First-principles data

Crystal; System; Functional; Remark; Result
gallium on the silicon site near the interface of Si3N4 on polar-face Al0.25Ga0.75N; amorphous Si3N4 on Al0.25Ga0.75N(0001) (metal polarity), interface 1, 4.0 Å into the Si3N4, N coordination 4; DFT-HSE06; "one site in one model; a metastable level; its rebonding leaves an atom further out short of a bond; involves a charge at which the stack's own anions bond to each other; this method missed its lab check"; "trap energy ET − EV for the +1/0 transition, with respect to the Al0.25Ga0.75N valence band 1.00 eV; Ec − E(+1/0), Al0.25Ga0.75N 2.73 eV; (+1/0) charge transition level above the VBM of amorphous Si3N4 0.42 eV; EC − Et (+1/0, a-Si3N4) 4.02 eV"
O interstitial near SiO2 on both polar faces of Al0.25Ga0.75N; 2.4 Å into the Al0.25Ga0.75N from interface 2, the N face, (000-1), of Al0.25Ga0.75N against SiO2, bonded to 2 Al + 2 Ga at charge +2, bonded to 2 Al + 1 Ga at charge -2; TASK; "one site in one model; a metastable level in HSE06; includes a wider rearrangement of the stack; the defect moves or rebonds away from this site; its depth differs with its charge; the same calculation in HSE06 missed its lab check"; "trap energy ET − EV for the +2/+1 transition, with respect to the Al0.25Ga0.75N valence band 1.31 eV; trap energy ET − EV for the +1/0 transition, with respect to the Al0.25Ga0.75N valence band 1.14 eV"
interstitial O in the near-interface region of the Al2O3/Al0.25Ga0.75N(0001) system; 5.9 Å into the Al0.25Ga0.75N from interface 1, the Ga face, (0001), of Al0.25Ga0.75N against Al2O3, bonded to 1 Al + 3 Ga at charge +2, bonded to 1 Al + 2 Ga at charge -2; HISS; "one site in one model; its depth differs with its charge; the same calculation in HSE06 missed its lab check"; trap energy ET − EV for the 0/-2 transition, with respect to the Al0.25Ga0.75N valence band 3.52 eV